| crystal | case | functional | remark | result |
|---|---|---|---|---|
| bare In0.5Ga0.5As (110) substrate | surface Ga atom (bonded to 3 As; 0.8 Å below the surface's top heavy atom; one of 3 alike) | r2SCAN+rVV10 | the alloy is an ordered stand-in | minimum bond distance r_min(Ga–As) 2.42 angstrom; distance from Ga to its farthest bonded As neighbor 2.43 angstrom |
| bare GaAs (110) substrate | surface Ga atom (bonded to 3 As, and to O of the adsorbate; 0.5 Å below the adsorbate-free surface's top heavy atom; one of 2 alike) beside the adsorbed product of the step MoO2Cl2 → MoO2Cl* + Cl*, at a coverage of 0.74/nm² | r2SCAN+rVV10 | the product may have lower forms | minimum bond distance r_min(Ga–As) 2.42 angstrom; distance from Ga to its farthest bonded As neighbor 2.45 angstrom; bond length between surface Ga and adsorbate O 2.15 angstrom |